KSeO2F [P21/m] was studied in PBEsol, where its V/N equals 18.3 Å^3/atom.
orthorhombic Ni2Nb [#71] (+2.4% biaxial strain in the (001) plane) was studied in vdW-DF-cx, where its V/N equals 13.0 Å^3/atom.